First-principles data

r²SCAN on HSE06 geometries gives a vacancy of Al next to a vacancy of N in wurtzite AlN [P63mc] (charge +3, spin 3/2, about Cs symmetry, nucleus: N with 3 Al at 1.88 to 1.90 Å, with the most spin, mean of 3 alike) (remark: a state with opposed spins is lower; the ground state is unsure; in a test radical the isotropic part was over 25% off the all-electron value) an isotropic hyperfine parameter A_iso of ¹⁴N of 16.4 MHz and a ¹⁴N anisotropic hyperfine constant b (A∥ = a + 2b) of 12.4 MHz.
HSE06 hybrid DFT predicts that a complex of the N self-interstitial and an Al-on-Ga substitution in gallium nitride (charge 0, spin 1/2, about C1 symmetry, nucleus: N with 1 N at 1.36 Å, 2 Ga at 1.89 to 1.95 Å and 1 Al at 2.15 Å, part of the defect, 1.36 Å from the atom with the most spin) has an isotropic hyperfine parameter A_iso of ¹⁴N of 6.47 MHz, a ¹⁴N anisotropic hyperfine constant b (A∥ = a + 2b) of 14.8 MHz, a quadrupolar coupling constant C_Q for nitrogen-14 of -4.39 MHz, an EFG asymmetry parameter η of 0.41, a site spin magnetisation (Voronoi-cell integration) of 0.259 electrons and a PAW-sphere s spin population of the atom of 0.005 electrons.
DD-PBE0 on HSE06 geometries predicts that the Si vacancy in beta-silicon nitride (charge 0, spin 1, about Cs symmetry, nucleus: N with 3 Si at 1.73 to 1.74 Å, 2.73 Å from the atom with the most spin, mean of 2 alike) has an isotropic hyperfine parameter A_iso of ¹⁴N of 1.70 MHz, a ¹⁴N anisotropic hyperfine constant b (A∥ = a + 2b) of 1.06 MHz, a quadrupolar coupling constant C_Q for nitrogen-14 of -2.10 MHz and a site spin magnetisation (Voronoi-cell integration) of 0.035 electrons.
DD-PBE0 on HSE06 geometries predicts that a silicon–oxygen divacancy in disilicon dinitride oxide [Cmc2₁, orthorhombic] (charge -3, spin 1/2, about C1 symmetry, nucleus: N with 3 Si at 1.72 to 1.75 Å, 1.75 Å from the atom with the most spin) has an isotropic hyperfine parameter A_iso of ¹⁴N of 32.3 MHz, a ¹⁴N anisotropic hyperfine constant b (A∥ = a + 2b) of 3.06 MHz, a quadrupolar coupling constant C_Q for nitrogen-14 of -2.32 MHz and a site spin magnetisation (Voronoi-cell integration) of 0.064 electrons.
PBEsol on HSE06 geometries predicts that the N vacancy in zincblende boron nitride (charge 0, spin 1/2, about D2d symmetry, nucleus: N with 4 B at 1.56 to 1.60 Å, 1.6 Å from the atom with the most spin, mean of 4 alike) has an isotropic hyperfine parameter A_iso of ¹⁴N of -1.20 MHz, a ¹⁴N anisotropic hyperfine constant b (A∥ = a + 2b) of 0.32 MHz, a quadrupolar coupling constant C_Q for nitrogen-14 of 0.49 MHz and a site spin magnetisation (Voronoi-cell integration) of 0.001 electrons.
HSE06 hybrid DFT predicts that a complex of interstitial N and interstitial N in 4H-silicon carbide (4H polytype, charge +1, spin 1/2, about C1 symmetry, nucleus: N with 2 C at 1.42 to 1.43 Å and 1 Si at 1.67 Å, part of the defect and with the most spin) (remark: this charge is never the stable one) has an isotropic hyperfine parameter A_iso of ¹⁴N of 11.4 MHz, a ¹⁴N anisotropic hyperfine constant b (A∥ = a + 2b) of 12.9 MHz, a quadrupolar coupling constant C_Q for nitrogen-14 of 3.25 MHz, an EFG asymmetry parameter η of 0.21, a site spin magnetisation (Voronoi-cell integration) of 0.216 electrons and a PAW-sphere s spin population of the atom of 0.007 electrons.